Q: What does DFT (r2SCAN) give for trigonal V5Mn4Al2Si (P-3m1)?
A: The shear modulus is 103 GPa and the Young's modulus is 237 GPa.

Q: What does DFT (r2SCAN) give for monoclinic ordered Ba0.75Sr0.25MgF4 (Cm)?
A: The shear modulus is 34 GPa and the Young's modulus is 87 GPa.

Q: What does r²SCAN+rVV10 give for cubic NaGaSn7 (P-43m)?
A: The shear modulus is 28 GPa and the Young's modulus is 69 GPa.

Q: What does r²SCAN+U give for hexagonal FeInO3 (P63/mmc)?
A: The shear modulus is 75 GPa and the Young's modulus is 198 GPa.

Task: estimate the DFT (r2SCAN) result for orthorhombic SrAuSF (Cmme).
Answer: shear modulus 26 GPa and Young's modulus 68 GPa

Q: What does DFT (r2SCAN) give for YAl2Si2 (P-3m1)?
A: The shear modulus is 47 GPa and the Young's modulus is 118 GPa.

Task: estimate the DFT (r2SCAN) result for hexagonal WSiC2 (P63/mmc).
Answer: shear modulus 285.6 GPa and Young's modulus 668 GPa

Task: estimate the DFT (r2SCAN) result for rhombohedral Cd2NiO2(OH)2 (R-3m).
Answer: shear modulus 36 GPa and Young's modulus 93 GPa